DFT results

Formula	Space group	Functional	Remark	Highest zone-center phonon [cm-1]
Cd5HgTe6	P3m1	MACE-MPA-0 (machine-learned potential)	without LO-TO splitting	145